Calculated properties

formula; theory; remark; reaction energy with each species adsorbed separately [eV]
the reaction PF2O* → PF2* + O* on Rh(111); optB88-vdW//rev-vdW-DF2; not checked against measurements; 0.30